Simulation summary

r²SCAN with spin–orbit coupling + Boltzmann transport with a constant mean free path predicts that Ag2Ca [Imma, No. 74] (r2SCAN-relaxed structure, a < b < c) (remark: the same calculation in r2SCAN missed its lab check) has an effective carrier density derived from the magnitude of the averaged Hall coefficient at 295 K of 1.50 ×10²² cm⁻³ and a carrier Hall mobility normalised to a mean free path of 1 nm at 295 K of 2.71 cm²/Vs.

LAK on r²SCAN geometries gives an O atom (bonded to 1 Ga and 3 Zn; 3.85 Å from the defect) at interstitial H (charge -1; as H on metal; nearest metals Zn at 1.6 Å, Zn at 1.7 Å, Ga at 2.3 Å, Zn at 2.8 Å and In at 3.1 Å) in amorphous In-Ga-Zn-O (In:Ga:Zn = 1:3:6) (remark: such values missed their lab check; a learned potential made the glass; usually not the lowest form at this charge) a ¹⁷O QCC (C_Q) of 2.49 MHz.